Simulation summary

At the r2SCAN level, Ca7Mg2N6 (C2/m) (at 300 K) shows a κ_lat (a axis) of 2.5 W m⁻¹ K⁻¹, a phonon thermal conductivity along b of 2.0 W m⁻¹ K⁻¹ and a c-axis lattice thermal conductivity of 2.4 W m⁻¹ K⁻¹.

According to r2SCAN, CuIn5S8 (C2) (at 300 K) has a phonon thermal conductivity (κ_ph) of 4.9 W m⁻¹ K⁻¹, an isotopically pure lattice thermal conductivity of 4.9 W m⁻¹ K⁻¹, a lattice thermal conductivity including grain-boundary scattering (100 nm grains) of 2.5 W m⁻¹ K⁻¹, a lattice contribution to the thermal diffusivity of 3.2 mm²/s, an isochoric volumetric heat capacity of 1.52 MJ/(m³ K) and a heat-capacity-weighted relative anharmonic linewidth (% of phonon frequency) of 1.5.

According to r2SCAN, Nd2WO6 (P212121, no. 19) (temp. 300 K) has a phonon thermal conductivity (κ_ph) of 3.0 W m⁻¹ K⁻¹, an isotopically pure lattice thermal conductivity of 3.0 W m⁻¹ K⁻¹, a lattice thermal conductivity including grain-boundary scattering (100 nm grains) of 2.0 W m⁻¹ K⁻¹, a lattice contribution to the thermal diffusivity of 1.3 mm²/s, an isochoric volumetric heat capacity of 2.27 MJ/(m³ K) and a heat-capacity-weighted relative anharmonic linewidth (% of phonon frequency) of 2.3.

According to r2SCAN, SrSb2O6 (P63/mcm, no. 193) (temp. 300 K) has a phonon thermal conductivity (κ_ph) of 11 W m⁻¹ K⁻¹, an isotopically pure lattice thermal conductivity of 11 W m⁻¹ K⁻¹, a lattice thermal conductivity including grain-boundary scattering (100 nm grains) of 6.8 W m⁻¹ K⁻¹, a lattice contribution to the thermal diffusivity of 5.4 mm²/s, an isochoric volumetric heat capacity of 2.10 MJ/(m³ K) and a heat-capacity-weighted relative anharmonic linewidth (% of phonon frequency) of 0.94.